Computed values

monoclinic gallium(III) oxide, Fe_Ga-Be_Ga associate, charge -1, spin 5/2, on the Ga site with 4 O at a mean 1.84 Å and the Ga site with 6 O at a mean 2.00 Å, about C1 symmetry, nucleus: O with 2 Ga at 1.84 to 1.94 Å and 1 Fe at 1.94 Å, 1.94 Å from the atom with the most spin; PBEsol on HSE06 geometries; ¹⁷O Fermi contact term: -12.4 MHz; electron–nuclear dipolar coupling constant T for ¹⁷O (A∥ = A_iso + 2T): -2.20 MHz; e²qQ/h for ¹⁷O: 3.75 MHz; ∫(ρ↑ − ρ↓) dV over the atom's Voronoi cell: 0.183 electrons
monoclinic hafnia, Ti_Hf-Ca_Hf associate, charge -1, spin 1/2, about C1 symmetry, nucleus: O with 3 Hf at 2.15 to 2.18 Å and 1 O at 2.16 Å, with the most spin; r2SCAN on HSE06 geometries (remark: this charge is never the stable one; in a test radical the isotropic part was over 25% off the all-electron value); ¹⁷O Fermi contact term: -97.9 MHz; electron–nuclear dipolar coupling constant T for ¹⁷O (A∥ = A_iso + 2T): -87.7 MHz
monoclinic ZrO2 (P21/c), F on O's site next to Ti on Zr's site, charge -1, spin 1, on the O site with 3 Zr at a mean 2.09 Å, about C1 symmetry, nucleus: O with 3 Zr at 2.11 to 2.22 Å and 1 Ti at 2.18 Å, 2.18 Å from the atom with the most spin; DD-PBE0 on HSE06 geometries; ¹⁷O Fermi contact term: 1.62 MHz; electron–nuclear dipolar coupling constant T for ¹⁷O (A∥ = A_iso + 2T): -1.57 MHz; e²qQ/h for ¹⁷O: 0.40 MHz; ∫(ρ↑ − ρ↓) dV over the atom's Voronoi cell: 0.046 electrons
magnesium oxide (Fm-3m), Ti_Mg-B_Mg associate, charge +2, spin 1/2, about C1 symmetry, nucleus: O with 5 Mg at 2.09 to 2.14 Å and 1 Ti at 2.15 Å, 2.15 Å from the atom with the most spin; DD-PBE0 on HSE06 geometries; ¹⁷O Fermi contact term: 0.95 MHz; electron–nuclear dipolar coupling constant T for ¹⁷O (A∥ = A_iso + 2T): -2.43 MHz; e²qQ/h for ¹⁷O: -0.77 MHz; ∫(ρ↑ − ρ↓) dV over the atom's Voronoi cell: 0.017 electrons
rutile tin dioxide (P42/mnm), Zn_Sn-F_O associate, charge 0, spin 1/2, about Cs symmetry, nucleus: O with 2 Sn at 2.14 to 2.16 Å and 1 Zn at 2.30 Å, with the most spin; DD-PBE0 on HSE06 geometries; ¹⁷O Fermi contact term: -50.9 MHz; electron–nuclear dipolar coupling constant T for ¹⁷O (A∥ = A_iso + 2T): -134 MHz; e²qQ/h for ¹⁷O: -14.0 MHz; ∫(ρ↑ − ρ↓) dV over the atom's Voronoi cell: 0.920 electrons
B4 zinc oxide, Al_Zn-Ag_Zn associate, charge +1, spin 1/2, about C1 symmetry, nucleus: O with 3 Zn at 1.94 to 1.99 Å and 1 Ag at 2.13 Å, 2.13 Å from the atom with the most spin; PBEsol on HSE06 geometries; ¹⁷O Fermi contact term: -6.85 MHz; electron–nuclear dipolar coupling constant T for ¹⁷O (A∥ = A_iso + 2T): -15.2 MHz; e²qQ/h for ¹⁷O: -1.34 MHz; ∫(ρ↑ − ρ↓) dV over the atom's Voronoi cell: 0.094 electrons
alpha-aluminum oxide (R-3c), Os_Al center, charge -2, spin 1/2, about C1 symmetry, nucleus: O with 3 Al at 1.75 to 1.86 Å and 1 Os at 2.28 Å, 2.28 Å from the atom with the most spin; r2SCAN on HSE06 geometries (remark: this charge is never the stable one; in a test radical the isotropic part was over 25% off the all-electron value); ¹⁷O Fermi contact term: -118 MHz; electron–nuclear dipolar coupling constant T for ¹⁷O (A∥ = A_iso + 2T): -12.7 MHz
hexagonal La2O3 (P-3m1), F on O's site next to a vacancy of O, charge -1, spin 1, on the O site with 6 La at a mean 2.73 Å and the O site with 4 La at a mean 2.39 Å, about Cs symmetry, nucleus: O with 4 La at 2.32 to 2.41 Å, 4.54 Å from the atom with the most spin, mean of 2 alike; PBEsol on HSE06 geometries; ¹⁷O Fermi contact term: -0.08 MHz; electron–nuclear dipolar coupling constant T for ¹⁷O (A∥ = A_iso + 2T): -1.49 MHz; e²qQ/h for ¹⁷O: 0.83 MHz; ∫(ρ↑ − ρ↓) dV over the atom's Voronoi cell: 0.045 electrons
α-quartz silica, Li_i-Sn_Si associate, charge 0, spin 1/2, about C1 symmetry, nucleus: O with 1 Si at 1.59 Å and 1 Sn at 1.97 Å, 1.97 Å from the atom with the most spin; r2SCAN on HSE06 geometries (remark: in a test radical the isotropic part was over 25% off the all-electron value); ¹⁷O Fermi contact term: -118 MHz; electron–nuclear dipolar coupling constant T for ¹⁷O (A∥ = A_iso + 2T): -22.7 MHz
HZO (Pc), Mg_Hf-C_O associate, polar orthorhombic phase, Hf and Zr in alternate (001) planes, charge -1, spin 1/2, on the O site with 2 Hf and 1 Zr at a mean 2.11 Å, about C1 symmetry, nucleus: O with 1 C at 1.40 Å, 1 Mg at 2.01 Å and 1 Zr at 2.14 Å, 1.4 Å from the atom with the most spin; DD-PBE0 on HSE06 geometries; ¹⁷O Fermi contact term: -14.0 MHz; electron–nuclear dipolar coupling constant T for ¹⁷O (A∥ = A_iso + 2T): -20.7 MHz; e²qQ/h for ¹⁷O: -7.49 MHz; ∫(ρ↑ − ρ↓) dV over the atom's Voronoi cell: 0.119 electrons
anatase TiO2 (I41/amd), Co on Ti's site, charge -1, spin 2, about Cs symmetry, nucleus: O with 2 Ti at 1.86 to 1.94 Å and 1 Co at 1.99 Å, 1.99 Å from the atom with the most spin, mean of 2 alike; DFT-HSE06; ¹⁷O Fermi contact term: -17.2 MHz; electron–nuclear dipolar coupling constant T for ¹⁷O (A∥ = A_iso + 2T): -2.93 MHz; e²qQ/h for ¹⁷O: -1.78 MHz; quadrupole asymmetry parameter: 0.35; ∫(ρ↑ − ρ↓) dV over the atom's Voronoi cell: 0.083 electrons; s-orbital spin population in the atom's PAW sphere: 0.008 electrons
IGZO (P2/m), Zn_Ga-Li_Zn associate, Ga and Zn ordered in rows, charge -1, spin 1/2, about C1 symmetry, nucleus: O with 1 Li at 1.95 Å and 2 Zn at 1.97 to 2.01 Å, with the most spin; DD-PBE0 on HSE06 geometries; ¹⁷O Fermi contact term: -49.0 MHz; electron–nuclear dipolar coupling constant T for ¹⁷O (A∥ = A_iso + 2T): -130 MHz; e²qQ/h for ¹⁷O: -15.0 MHz; ∫(ρ↑ − ρ↓) dV over the atom's Voronoi cell: 0.877 electrons
argutite (germania), Tc_Ge center, charge +1, spin 1, about C2h symmetry, nucleus: O with 2 Ge at 1.88 to 1.92 Å and 1 Tc at 1.94 Å, 1.94 Å from the atom with the most spin, mean of 2 alike; DD-PBE0 on HSE06 geometries (remark: the ground state is unsure); ¹⁷O Fermi contact term: -2.13 MHz; electron–nuclear dipolar coupling constant T for ¹⁷O (A∥ = A_iso + 2T): -5.62 MHz; e²qQ/h for ¹⁷O: 6.22 MHz; ∫(ρ↑ − ρ↓) dV over the atom's Voronoi cell: 0.098 electrons
bixbyite indium(III) oxide, Zn_In-N_O associate, charge +2, spin 1, on the In site with 6 O at a mean 2.19 Å, about C1 symmetry, nucleus: O with 4 In at 2.15 to 2.24 Å, 2.98 Å from the atom with the most spin; r2SCAN on HSE06 geometries (remark: in a test radical the isotropic part was over 25% off the all-electron value); ¹⁷O Fermi contact term: -4.45 MHz; electron–nuclear dipolar coupling constant T for ¹⁷O (A∥ = A_iso + 2T): -1.89 MHz
antiferrodistortive STO, Ir_Ti center, charge +2, spin 3/2, about C1 symmetry, nucleus: O with 1 Ir at 1.91 Å, 1 Ti at 2.08 Å and 2 Sr at 2.68 to 2.77 Å, 1.91 Å from the atom with the most spin, mean of 2 alike; PBEsol on HSE06 geometries (remark: some of the distortion may be the host's own); ¹⁷O Fermi contact term: -1.48 MHz; electron–nuclear dipolar coupling constant T for ¹⁷O (A∥ = A_iso + 2T): 4.90 MHz; e²qQ/h for ¹⁷O: -4.55 MHz; ∫(ρ↑ − ρ↓) dV over the atom's Voronoi cell: 0.197 electrons
zircon-type hafnium silicate, Mn_Hf center, charge -2, spin 5/2, about D2d symmetry, nucleus: O with 1 Si at 1.60 Å, 1 Hf at 2.15 Å and 1 Mn at 2.17 Å, 2.17 Å from the atom with the most spin, mean of 4 alike; DD-PBE0 on HSE06 geometries; ¹⁷O Fermi contact term: -8.36 MHz; electron–nuclear dipolar coupling constant T for ¹⁷O (A∥ = A_iso + 2T): -1.11 MHz; e²qQ/h for ¹⁷O: -2.72 MHz; ∫(ρ↑ − ρ↓) dV over the atom's Voronoi cell: 0.038 electrons